Calculated properties

DFT-r2SCAN predicts that an O atom (bonded to 1 Ga and 3 Zn; to 1 Ga and 2 Zn without the defect; 1.67 Å from the defect) at an O vacancy (charge +2; the missing O was bonded to 1 In and 3 Zn; nearest metals Zn at 2.0 Å, Zn at 2.1 Å, In at 2.3 Å, Zn at 2.6 Å and In at 3.2 Å) in amorphous-phase InGaZnO4 (remark: such values missed their lab check; a learned potential made the glass) has a quadrupole coupling C_Q of ¹⁷O of -1.95 MHz and a field-gradient asymmetry η of 0.88.